First-principles data

Compound & Space group & Case & Functional & Remark & Result \\
\hline
NiZrSi & Imm2 & Nb_Zr (site 1 of 2), 1 in every 8 substituted & HSEsol & - & density of states within about 0.4 eV of the Fermi energy 0.427 states/eV per atom \\
Hf2N2Se (100) surface & Immm & 3.6 Å thick & HLE16 & - & electron affinity 4.1 eV \\
SiSn & Pm & As_Sn (site 3 of 6), 1 in every 12 substituted & r2SCAN & doubtful & substitutional energy -0.2 eV \\
AlGaInAsSb2 & P1 & - & HSE12 & - & optical absorption threshold at 10 per micron 2.289 eV; reflectance at 589 nm 35.86 %; index of refraction at 589 nm 3.964; imaginary refractive index (589 nm) 0.281; index of refraction at 193 nm 1.203; imaginary refractive index (193 nm) 2.649 \\
BaCuAsS4 & I-4 & - & DD-r2SCANH & - & computed largest E_g near the Fermi energy 2.372 eV; computed gap between the highest occupied and lowest unoccupied levels 2.372 eV \\
Hf2TiC3 & P-3m1 & Si substituting for C (site 3 of 4), 1 in 24 & MS-PBEl & doubtful: it includes the strain energy of another functional's geometry & substitutional energy 3.7 eV \\
Sn2ReMoS8 & P1 & - & rVV10 & - & density of states within about 0.4 eV of the Fermi energy 0.373 states/eV per atom \\
In8PAs3Sb4 & Pm & neutral V_Sb (site 4 of 4), 32 atoms/cell & PBEsol & doubtful & total magnetization of the cell 0.388 μ_B; largest local spin magnetic moment μ_spin 0.033 μ_B \\
lithium niobite (NbLiO2) & - & Pb_Nb, 1 in every 8 substituted & vdW-DF2 & doubtful: it includes the strain energy of another functional's geometry & substitutional energy 7.6 eV \\
RuCuZn2 & - & (110) film, about 8 Å thick, with Pd for the outermost Cu & AM05 & - & vacuum work function 4.6 eV \\
AgKCsSb & Ama2 & - & PET-OMat-S (machine-learned potential) & - & Voigt–Reuss–Hill shear modulus 6.37 GPa; VRH-averaged elastic modulus E 16.63 GPa; Voigt-Reuss-Hill Poisson ratio ν_VRH 0.306; longitudinal sound velocity v_l (polycrystalline) 2.339 km/s; S-wave velocity of the polycrystalline material 1.238 km/s; Debye temperature from elastic constants 120.3 K \\
Zn2MnBa2As2O2 & I4/mmm & neutral Ba_Mn, 36 atoms/cell & PBEsol & doubtful & largest local spin magnetic moment μ_spin 3.549 μ_B \\
Sr2Au2PAs & P-6m2 & - & MACE-MPA-0 (machine-learned potential) & - & Voigt–Reuss–Hill shear modulus 31.79 GPa; VRH-averaged elastic modulus E 80.25 GPa; second-order elastic constant C11 119.4 GPa; second-order elastic constant C12 45.80 GPa; second-order elastic constant C13 29.77 GPa; second-order elastic constant C33 74.93 GPa \\
Sc4CNO2 & I4/mmm & neutral V_Sc (next to 2 C, 2 N and 2 O), 40-site supercell, all Δμ = 0 relative to the elemental phases & SevenNet-l3i5 (machine-learned potential) & - & ΔE_f 3.8 eV \\
MnCrVSi & F-43m & - & PBEsol & without LO-TO splitting & highest Γ-point phonon frequency 370 cm-1 \\
Sn6MgBa2 (11-20) surface & P-3m1 & 13.9 Å thick & PBEsol & - & vacuum work function 3.9 eV \\
ZrPd2Cu & Pmmn & (100) surface, 9.1 Å film & LDA & doubtful: it includes the strain energy of another functional's geometry & specific surface energy 1.9 J m⁻² \\
GaMn4Ta & F-43m & neutral Ga_Mn, 24 atoms/cell & PBEsol+DMFT & - & largest local d moment surviving at long times in the paramagnet 0.773 μ_B; largest instantaneous d-shell magnetic moment 2.133 μ_B \\
AuSn5Sb4 & I4/mmm & (100) surface, 4.2 Å film & r2SCAN & - & specific surface energy 0.3 J m⁻² \\
Fe2CoSe4 & C2/m & - & HSE06 & - & computed electronic band gap 0.0 eV \\
Al2Ga4N5As & P3m1 & O_N (site 5 of 5), 1 in every 15 substituted & HSE06 & - & density of states within about 0.4 eV of the Fermi energy 0.115 states/eV per atom \\
AgK2Sb & Cmcm & - & SOGGA & - & ΔE_f -0.3 eV/atom \\
CsSrCl3 & P4/mbm & I substituting for Cl (2-fold site), 1 in 18 & MACE-MPA-0 (machine-learned potential) & - & substitutional energy 1.1 eV \\
Zn3Cu2 & Fdd2 & neutral C_i, 30 atoms/cell & HISS & - & density of states within about 0.4 eV of the Fermi energy 0.162 states/eV per atom \\
CuRhF6 & R-3 & - & HSE06 & - & computed largest E_g near the Fermi energy 2.735 eV; computed gap between the highest occupied and lowest unoccupied levels 0.929 eV; largest local spin magnetic moment μ_spin 1.102 μ_B \\
CaTl2O4 & Cmcm & neutral Tl vacancy, 42-atom cell, from the pure elements & PBEsol & doubtful & ΔE_f 5.3 eV \\
CuPSe & Pnma & - & HSE06 & - & density of states within about 0.4 eV of the Fermi energy 0.062 states/eV per atom \\
ilmenite-type TiMgO3 & - & Rh_Ti, 1 in every 8 substituted & PBEsol0 & - & computed gap between the highest occupied and lowest unoccupied levels 2.568 eV; total magnetization of the cell 1 μ_B; largest local spin magnetic moment μ_spin 0.629 μ_B \\
K2FrAs & Fm-3m & - & r2SCAN & - & ΔE_f -0.4 eV/atom \\
HgFeC4N4S4 & I-4 & neutral H interstitial, 28-atom cell, from the pure elements & HSE06 & doubtful: it includes the strain energy of another functional's geometry & ΔE_f 0.8 eV \\
Zr8CO3 & C2/m & neutral Zr vacancy (site 1 of 3), 36-atom cell & PBEsol & - & density of states within about 0.4 eV of the Fermi energy 0.683 states/eV per atom \\
Sc10BC & C2/m & - & PET-MAD-S 1.6 (machine-learned potential) & - & volume 22 A^3/atom \\